Calculated properties

GFN1-xTB (tight binding) predicts that WSSe (P-3m1) has an energy relative to the P-6m2 order of 20.91 meV/atom.